Calculated properties

PBEsol gives a neutral niobium vacancy (site 2 of 4) in Nb₄WCr₃N₄ in P4mm (cell size N_atoms = 48) a near-Fermi-level density of states (DOS, window half-width ≈ 0.4 eV) of 0.430 states/eV per atom.
r2SCAN gives InSnSe₃ in P1̄ (remark: doubtful: the average over energy may be far from the value at the Fermi level itself, and can even change the other way) a near-Fermi-level density of states (DOS, window half-width ≈ 0.4 eV) of 0.201 states/eV per atom.
PBEsol predicts that a neutral iridium vacancy (5-fold site) in La₂Ir₃NiP₄ in P4̄m2 (cell size N_atoms = 40) has a near-Fermi-level density of states (DOS, window half-width ≈ 0.4 eV) of 0.524 states/eV per atom.
LDA gives neutral nitrogen at an interstitial site in Ag₄Cu₃ in R3̄m (cell size N_atoms = 28) a near-Fermi-level density of states (DOS, window half-width ≈ 0.4 eV) of 0.298 states/eV per atom.